DFT results

With DFT-PBEsol, we obtain for antimony incorporated on the silicon sublattice (site 4 of 5) in trigonal Ge7Si5 in No. 156 (1/15 substitution) a substitution energy E_sub of 0.8 eV. With DFT-PBE, we obtain for bismuth incorporated on the selenium sublattice in cubic Cd4Te3Se in No. 215 (1/4 substitution) (remark: doubtful: it includes the strain energy of another functional's geometry) a substitution energy E_sub of 2.1 eV. With PET-OMat-S (machine-learned potential), we obtain for iron incorporated on the nickel sublattice in CaF2-type nickel disilicide (1/16 substitution) a substitution energy E_sub of -0.7 eV. With DFT-PBE, we obtain for silicon incorporated on the germanium sublattice in orthorhombic BaHgGeSe4 in No. 40 (1/4 substitution) a substitution energy E_sub of -0.6 eV.